We ran LDA on the (001) orthorhombic nickel monogermanide surface (5.8 Å film) and found that its DOS near EF (about ±0.2 eV) is 0.570 states/eV per atom.

We ran PBEsol on a film with its surfaces parallel to the (100) planes of Ag1 Cd1 Li2 (about 11 Å thick ({110} on the underlying cubic axes), with Au for the outermost Ag) (remark: doubtful) and found that its DOS near EF (about ±0.2 eV) is 0.380 states/eV per atom.

We ran r2SCAN+rVV10 on the (10-10) surface of Mn3Ir [P63/mmc] (13.4 Å film) (remark: doubtful) and found that its DOS near EF (about ±0.2 eV) is 0.906 states/eV per atom.

We ran LDA on the (010) Al6 Fe1 Mo1 surface [C2/m, No. 12] (9.1 Å film) (remark: doubtful) and found that its DOS near EF (about ±0.2 eV) is 0.642 states/eV per atom.

When the (100) surface of Y2AlSi2 [Immm] (6.1 Å film) is calculated with r2SCAN (remark: doubtful), the DOS near EF (about ±0.2 eV) is 0.609 states/eV per atom.

We ran WC on the (10-10) CdI2-type palladium ditelluride surface (17.7 Å film) and found that its DOS near EF (about ±0.2 eV) is 0.459 states/eV per atom.

We ran PBE on the (010) surface of TiMoSi2 [P-6m2] (8.8 Å film) and found that its DOS near EF (about ±0.2 eV) is 0.832 states/eV per atom.

We ran PBEsol on the (0001) hcp aluminium surface (11.7 Å film) (remark: doubtful) and found that its DOS near EF (about ±0.2 eV) is 0.419 states/eV per atom.

We ran revPBE on the (11-20) Co1 Ni1 Si4 surface [R-3m, No. 166] (5.7 Å film) (remark: doubtful) and found that its DOS near EF (about ±0.2 eV) is 0.603 states/eV per atom.

We ran PBE on a film with its surfaces parallel to the (010) planes of Ir1 Pt1 (about 8 Å thick, with Co for the outermost Ir) and found that its DOS near EF (about ±0.2 eV) is 1.489 states/eV per atom, its electron spin polarization in an energy window around EF is -15.82 % and its max. atomic spin moment ms is 1.899 μ_B.

We ran PBE on the (11-20) surface of NiCuAl3 [P3m1] (6.1 Å film) and found that its DOS near EF (about ±0.2 eV) is 0.359 states/eV per atom.

When the (11-20) Hg2 La1 surface [P6/mmm, No. 191] (7.5 Å film) is calculated with PBEsol, the DOS near EF (about ±0.2 eV) is 0.899 states/eV per atom.

When Al4 Nb1 Ti1 [Amm2, No. 38] is calculated with revPBE, the DOS near EF (about ±0.2 eV) is 0.630 states/eV per atom.

When a (111) film of PtIn2 (about 15 Å thick, with Sn for the outermost In) is calculated with PBE, the DOS near EF (about ±0.2 eV) is 0.455 states/eV per atom.

When the (010) surface of NbMo5 [Cmmm] (6.7 Å film) is calculated with PBE, the DOS near EF (about ±0.2 eV) is 0.964 states/eV per atom.

We ran PBEsol on the (100) Ag2 Ni1 Sn1 surface [P4/nmm, No. 129] (6.3 Å film) and found that its DOS near EF (about ±0.2 eV) is 0.623 states/eV per atom.

When C11b moly disilicide is calculated with PBE, the DOS near EF (about ±0.2 eV) is 0.078 states/eV per atom.

We ran PBE on the (010) surface of Ti3CoPd2Ge3 [Amm2] (11.5 Å film) and found that its DOS near EF (about ±0.2 eV) is 0.753 states/eV per atom.

When the (100) low-temperature LaIr2Si2 surface (4.1 Å film) is calculated with r2SCAN, the DOS near EF (about ±0.2 eV) is 0.664 states/eV per atom.

We ran RPBE on a (100) film of VO2 (about 9 Å thick) and found that its DOS near EF (about ±0.2 eV) is 0.398 states/eV per atom, its electron spin polarization in an energy window around EF is 99.18 % and its max. atomic spin moment ms is 1.357 μ_B.

We ran PBE on the (010) Al1 Mo3 surface [Immm, No. 71] (8.8 Å film) and found that its DOS near EF (about ±0.2 eV) is 0.883 states/eV per atom.

We ran PBEsol on the (010) ordered Hf0.5Ti1.5N surface [Amm2, No. 38] (3.5 Å film) and found that its DOS near EF (about ±0.2 eV) is 0.824 states/eV per atom.

We ran PBE on the (001) Bi2 Ni1 surface [C2/m, No. 12] (10.9 Å film) and found that its DOS near EF (about ±0.2 eV) is 0.517 states/eV per atom.

When CoFe [Cmmm] is calculated with PBEsol, the DOS near EF (about ±0.2 eV) is 0.934 states/eV per atom, the average Fermi velocity is 3.510 10⁵ m/s, the electron spin polarization in an energy window around EF is -64.15 % and the max. atomic spin moment ms is 2.528 μ_B. Experimentally, Fe0.5Co0.5 (B2, Pm-3m) has an ordered moment of 3 μB (for Fe, ordered alloy, approximate value, polarised neutron diffraction).